Computed values

We ran r²SCAN on HSE06 geometries on sodium at the indium position in zinc blende indium monophosphide (No. 216) (charge -1, spin 1/2, about C3v symmetry, nucleus: P with 4 In at 2.56 Å, 3.86 Å from the atom with the most spin, mean of 3 alike) (remark: the isotropic part lacks core polarization) and found that its isotropic ³¹P hyperfine coupling constant is 34.5 MHz and its ³¹P dipolar HFC A_dip (A∥ = A_iso + 2A_dip) is 19.4 MHz.

We ran PBEsol on HSE06 geometries on platinum at the gallium position in zinc blende gallium monophosphide (No. 216) (charge -2, spin 1/2, about Cs symmetry, nucleus: P with 3 Ga at 2.31 to 2.33 Å and 1 Pt at 2.32 Å, 2.32 Å from the atom with the most spin, mean of 2 alike) (remark: the isotropic part lacks core polarization; in a test radical the isotropic part was over 25% off the all-electron value) and found that its isotropic ³¹P hyperfine coupling constant is 30.5 MHz and its ³¹P dipolar HFC A_dip (A∥ = A_iso + 2A_dip) is 14.8 MHz.

When a complex of an interstitial beryllium atom and phosphorus at the nitrogen position in hexagonal gallium mononitride (charge +1, spin 1/2, about Cs symmetry, nucleus: P with 1 Be at 2.09 Å and 4 Ga at 2.24 to 2.26 Å, part of the defect, 2.09 Å from the atom with the most spin) is calculated with hybrid DFT (HSE06) (remark: this charge is never the stable one; the isotropic part lacks core polarization), the isotropic ³¹P hyperfine coupling constant is 55.6 MHz and the ³¹P dipolar HFC A_dip (A∥ = A_iso + 2A_dip) is 6.97 MHz.